{"formula": "trigonal HgSiNP", "sg": "P3m1", "case": "+1.5% [11-20] uniaxial strain", "xc": "PET-OMat-S (machine-learned potential)", "cell volume per atom [Å^3/atom]": 18}
{"formula": "tetragonal BaCrSb2", "sg": "I4/mmm", "case": "2 GPa", "xc": "CHGNet 0.3.0 (machine-learned potential)", "cell volume per atom [Å^3/atom]": 29}